First-principles data

PBEsol run on tetragonal ordered Zr0.5Ti0.5CoP in No. 115 finished: elastic Debye temperature = 545.4 K
PET-OMat-S (machine-learned potential) run on CuCo5S8 in F-43m, +1% biaxial strain in the (111) plane, other dimensions held finished: energy relative to the unstrained cell = 1.738 meV/atom, mean in-plane stress, positive in tension = 1.986 GPa
r2SCAN run on trigonal Nb2BiSbS4 in No. 164, +1% biaxial strain in the (0001) plane (remark: doubtful) finished: density of states within about 0.2 eV of the Fermi level = 0.194 states/eV per atom
PBE run on orthorhombic ordered In0.75Al0.25P in No. 38 finished: energy of formation = -0.3 eV per atom
PBE run on monoclinic BAl3N2P2 in No. 6 finished: mean distance from the B site to its 2 nearest neighbours = 1.587 Å
PBE run on orthorhombic FeNbB in No. 69 finished: energy of formation = -0.2 eV per atom
SevenNet-0 (machine-learned potential) run on MgO finished: shear modulus (Hill average) = 87.87 GPa, Young's modulus (Hill average) = 215.1 GPa, energy relative to the wurtzite structure = -79.00 meV/atom, Poisson's ratio (Hill average) = 0.224, longitudinal speed of sound in a polycrystal = 8.431 km/s, transverse speed of sound in a polycrystal = 5.028 km/s [experiment: shear modulus 130.8 GPa (periclase, single crystal, 298 K, Hill average from single-crystal moduli), Young's modulus 300 GPa (rock-salt), Poisson's ratio 0.18 (cubic), longitudinal speed of sound 9.5 km/s (298 K), transverse speed of sound 6.05 km/s (rock salt, polycrystal)]
Stillinger-Weber (force field) run on tetragonal ordered HgSe0.8Te0.2 in No. 119 finished: bulk modulus = 49 GPa